Simulation summary

Task: estimate the DFT (r2SCAN) result for a neutral Ir vacancy defect (Vac_{Ir}) in Ca2IrB (R3m) (28-atom simulation cell).
Answer: density of states within about 0.4 eV of the Fermi energy 0.573 states/eV per atom

Q: What does optPBE-vdW give for a Li-on-Ga substitution (Li_{Ga}) in Ti6Ga2As (P-62m) (doped with 16.7% lithium)?
A: The density of states within about 0.4 eV of the Fermi energy is 1.053 states/eV per atom.

Task: estimate the r2SCAN+rVV10+SOC result for NbMo3SSe7 (P3m1).
Answer: density of states within about 0.4 eV of the Fermi energy 0.207 states/eV per atom

Q: What does r2SCAN+SOC give for neutral antisite Pd on the In sublattice (Pd_{In}) in Pd2Au3In3 (P31m) (24-atom simulation cell)?
A: The density of states within about 0.4 eV of the Fermi energy is 0.311 states/eV per atom.

Q: What does DFT (r2SCAN) give for a neutral O vacancy defect (Vac_{O}) (site 4 of 5) in Fe9O10 (P-1) (38-atom simulation cell) (remark: not the ground state)?
A: The density of states within about 0.4 eV of the Fermi energy is 0.268 states/eV per atom, the spin polarisation of the electronic states near the Fermi level is -99.18 %, the total spin magnetic moment of the cell is 74 μ_B and the largest local magnetic moment (spin contribution) is 3.787 μ_B.

Task: estimate the r2SCAN+D3(BJ) result for Ag2RhBr6 (P-31m).
Answer: density of states within about 0.4 eV of the Fermi energy 0.788 states/eV per atom

Q: What does DFT (r2SCAN) give for GaAl4Se7 (Pmn21) (remark: doubtful: the average over energy may be far from the value at the Fermi level itself, and can even change the other way)?
A: The density of states within about 0.4 eV of the Fermi energy is 0.229 states/eV per atom.

Q: What does r2SCAN+D3(BJ) give for W2Ti2Mo4Se15S (P1)?
A: The density of states within about 0.4 eV of the Fermi energy is 0.325 states/eV per atom.

Task: estimate the DFT-PBEsol result for a neutral O interstitial in AuSn3Sb (P1) (30-atom cell).
Answer: density of states within about 0.4 eV of the Fermi energy 0.433 states/eV per atom

Task: estimate the hybrid DFT (HSE06) result for neutral antisite Au on the Pd sublattice (Au_{Pd}) in Pd3Au3Ag (P63/m) (28-atom simulation cell) (remark: doubtful: the average over energy may be far from the value at the Fermi level itself, and can even change the other way).
Answer: density of states within about 0.4 eV of the Fermi energy 0.261 states/eV per atom

Q: What does hybrid DFT (HSE06) give for a neutral Y vacancy (next to 4 Sc and 8 Y) in MgY2Sc (P4mm) (32-atom cell)?
A: The density of states within about 0.4 eV of the Fermi energy is 1.079 states/eV per atom.

Q: What does N12 give for a Cd-on-Al substitution (Cd_{Al}) in Pt2Al (Pnma) (substituted fraction x = 1/8)?
A: The density of states within about 0.4 eV of the Fermi energy is 0.376 states/eV per atom.

Q: What does OFR2 give for Ge substituting for C (next to 3 Ta and 3 Ti) in Ta3Ti2V2C7 (R-3m) (4.76% Ge)?
A: The density of states within about 0.4 eV of the Fermi energy is 0.368 states/eV per atom.

Task: estimate the DFT (r2SCAN) result for Pt substituting for Fe (site 1 of 3) in MnFe3Co3 (Fmm2) (8.33% Pt).
Answer: density of states within about 0.4 eV of the Fermi energy 0.686 states/eV per atom, spin polarisation of the electronic states near the Fermi level -26.73 %, total spin magnetic moment of the cell 63.98 μ_B and largest local magnetic moment (spin contribution) 2.921 μ_B

Task: estimate the N12 result for an O-on-P substitution (O_{P}) (site 2 of 6) in GaB5P6 (P3m1) (doped with 16.7% oxygen).
Answer: density of states within about 0.4 eV of the Fermi energy 0.132 states/eV per atom

Q: What does DFT-PBEsol give for a Mo-on-Nb substitution (Mo_{Nb}) in TaNb2C2 (R-3m) (substituted fraction x = 1/14)?
A: The density of states within about 0.4 eV of the Fermi energy is 0.423 states/eV per atom.